crystal & space group & system & functional & remark & result \\
\hline
bilayer α-In$_{2}$Se$_{3}$ with AcBbA BcCaB stacking (tetrahedral sides facing each other) & - & out-of-plane pressure of 1 GPa, stacking labeled bottom to top, anions in uppercase & HSE06 on r2SCAN+rVV10 geometries & not checked against measurements; a layer's own planes slip at some shifts, so it may keep its form only by symmetry & valence band maximum at 0.30 of the way from Γ to M relative to the upper vacuum level -6.974 eV; VBM weight on layer 1 from the bottom 40 %; VBM weight on layer 2 from the bottom 60 %; energy of the conduction band bottom at the zone centre with the top-side vacuum level set to zero -5.691 eV; proportion of the conduction-band-edge state localised in layer 1 from the bottom 48 %; proportion of the conduction-band-edge state localised in layer 2 from the bottom 52 % \\
wurtzite Al$_{0.67}$Sc$_{0.33}$N with 4.17% of the anions replaced by As & - & stress-free, Al$_{32}$Sc$_{16}$N$_{46}$As$_{2}$ SQS supercell, one configuration & r2SCAN+rVV10 & this method missed its lab check & in-plane optical dielectric constant (perpendicular to c) 5.21; electronic contribution-only relative permittivity ε$_{∞}$,33, 3 ∥ c 5.61 \\
bare Ru(0001) & - & reaction Hf(NMe2)4 → Hf(NMe2)3* + NMe2* (Hf(NMe2)4 = tetrakis(dimethylamido)hafnium) at a full inhibitor layer of 3-hexyne (bound by hexyne → C6H9* + ½ H2; 3.2 per nm²), 1.57 nm² cell & optB88-vdW//r2SCAN+rVV10 & not checked against measurements; from a constrained structure, not a true saddle & TS energy relative to separated reactants 2.63 eV; barrier height measured from the adsorbed state 3.70 eV; ΔE‡ shift of the TS level by the inhibitor (inhibited − uninhibited, best site on each) 5.19 eV \\
Si$_{28}$B$_{24}$N$_{54}$C$_{8}$H$_{10}$ model of amorphous SiBCN with 8 at.% hydrogen & - & reaction B-N + H2O → B-OH + H-N of one molecule with one B-N bond, representative site, bond length 1.49 Å, first shell of attacked B: 2 N + 1 C, first shell of leaving N: 1 B + 2 Si at 104° and 129° to the bond & PBE0-D3(BJ) on r2SCAN+rVV10 geometries & barely checked against measurements; the glass is a bond-switching model; this glass's gap and easiest reactions may be those of defects; probably about 0.2 eV too low, to judge by coupled cluster on molecules & transition state energy E$_{TS}$ (referenced to the free gas and pristine glass) 1.00 eV; E$_{a}$ (from the molecule's lowest state next to the bond) 1.69 eV \\
Al(N(CH3)2)Cp adsorbed on Al/Ir-terminated IrAl(110) & - & - & RPBE//rev-vdW-DF2 & the same calculation in rev-vdW-DF2 missed its lab check & reaction energy to form it from solid aluminum and gaseous CH$_{4}$, NH$_{3}$ and H$_{2}$ 7.01 eV \\
reaction Mo(acac)* → Mo* + acac* on Mo(111) & - & acac: acetylacetonate & RPBE//rev-vdW-DF2 & the barrier may be too low, as DFT didn't follow the whole path; an earlier saddle may be higher; the saddle is mainly another motion than the bond's breaking & transition-state energy relative to the adsorbed reactant 0.90 eV \\
MgO (magnesium monoxide) & Fm$\bar{3}$m, No. 225 & recoiling Mg atom, E$_{PKA}$ = 56.3 eV, single run, coordination 6 O, 184-atom box, 0 K, recoil angle ≈3° to [211] and 37° to a PKA-to-neighbor bond vector, impact parameter b = 1.1 Å for O 3.5 Å ahead & RPBE on r2SCAN geometries & not checked against measurements & excess potential energy ΔE$_{pot}$ over the pristine lattice at the trajectory's highest-energy snapshot 40.83 eV \\
gas-phase dissociation TeH(OSiMe3) → Te(OSiMe3) + H & - & - & B2GP-PLYP-D3(BJ)//ωB97X-D3(BJ) & not checked against measurements & D_0 2.49 eV \\